Crystal	Space group	Theory	Excess enthalpy over a mechanical mixture of P4/nmm ScSbS and P4/nmm ScSbSe [meV atom⁻¹]
Sc4Sb4Se3S	I4mm	GGA-PBEsol	5.606